Crystal	Symmetry	System	Theory	Remark	Result
LiMgBN2	I-4m2	-	r²SCAN	-	volume 12.6 Å³/atom
RhSn	Pnma, No. 62	+2.4% biaxial strain in the (100) plane	r²SCAN	-	density of states within about 0.2 eV of the Fermi level 0.391 states/eV per atom; energy relative to the unstrained cell 9.174 meV/atom; mean in-plane stress, positive in tension 3.330 GPa
ordered Sn₁.₅Ge₁.₅Cl₈	P1, No. 1	+3% uniaxial strain along [100]	r²SCAN+rVV10	-	hole mass (harmonic mean over directions) 1.181 m_e; energy relative to the unstrained cell 1.937 meV/atom; uniaxial stress, positive in tension 0.754 GPa
Zn4SSeTe2	C2/m	-	SevenNet-0 (machine-learned potential)	-	energy of formation -0.31 eV/atom
Hg3SSe2	P3m1	-	HSE	-	theoretical band gap 0.00 eV
FeRu4In5	P4/mmm	on the lattice of FeCo4In5	r²SCAN	-	density of states within about 0.2 eV of the Fermi level 0.799 states/eV per atom; spin polarisation near the Fermi level -16.65 %; largest spin moment on one atom 2.392 μB
Nb₃In	Pm3̄n, No. 223	-2% biaxial strain in the (001) plane	PET-OMAD-S (machine-learned potential)	-	energy relative to the unstrained cell 10.10 meV/atom; mean in-plane stress, positive in tension -4.691 GPa
K₂NaGeOF₅	I4mm, No. 107	+2.25% biaxial strain in the (110) plane	GGA-PBEsol	-	hole mass (harmonic mean over directions) 2.679 m_e; energy relative to the unstrained cell 2.659 meV/atom; mean in-plane stress, positive in tension 1.702 GPa
TiSn₂S₂Te₂Se₂	C2/m, No. 12	-	PBEsol+DMFT	-	largest lasting moment of a d shell in the paramagnet 0.102 μB; largest instantaneous moment of a d shell 1.481 μB; mass enhancement of the quasiparticles 1.041
Fe2S3N	C2/m	C2/m order with 0% unlike pairs	HSE12s	doubtful: it includes the strain energy of another functional's geometry	energy relative to the Pm order -20.96 meV/atom
CoPd₃Au₂Sn₈	Pm, No. 6	-	GGA-PBEsol	-	energy of formation -0.35 eV/atom
CuPbF₆	P3̄, No. 147	-	SevenNet-0 (machine-learned potential)	doubtful: it relaxed to a cell whose proportions differ from the given one's by over 8%	transverse speed of sound in a polycrystal 1.663 km/s; elastic Debye temperature 216.2 K
NbPt₂S₄Se₂	C2/m, No. 12	at 4.5 GPa	GFN1-xTB (tight binding)	-	density of states within about 0.2 eV of the Fermi level 0.739 states/eV per atom
La₆SbBi₅	C2/m, No. 12	-	GGA-PBEsol	-	energy of formation -1.10 eV/atom
Sc4Zr2Al2SiC	I4/mmm	-1.2% uniaxial strain along [100]	GGA-PBEsol	-	theoretical band gap 0.00 eV
HgSnSeTe	P6₃mc, No. 186	at 4.5 GPa	DFT-LDA	-	reflectance at 589 nm 41.06 %; refractive index at 589 nm 3.916; extinction coefficient at 589 nm 1.552; refractive index at 193 nm 1.198; extinction coefficient at 193 nm 2.149